Calculated properties

When polar Pca2₁ Hf0.5Zr0.5O2 with cation-site fractions of 12.5% La and 12.5% Nb (stress-free, one quasi-random Hf12Zr12La4Nb4O64 cell, uniform polarization reversal with the polar and spacer layers swapping roles) is calculated with HSE06 on r²SCAN+rVV10 geometries, the theoretical bandgap (at the transition state) is 4.7 eV.
We ran harmonic transition-state theory on r²SCAN+rVV10//rev-vdW-DF2 on CoH(PF3)(ads) → CoH(ads) + PF3(ads) on CoSi2(111) with Si termination (remark: the same calculation in rev-vdW-DF2 missed its lab check on barriers; the barrier may be too low, as DFT didn't follow the whole path) and found that its log10(kf/s⁻¹) at 200 °C is -4.8, its log10(kf/s⁻¹) at 300 °C is -1.5, its log10(kf/s⁻¹) at 400 °C is 0.8 and its log10 of the backward rate constant in site⁻¹ s⁻¹ at 300 °C and unit coverages is 1.7.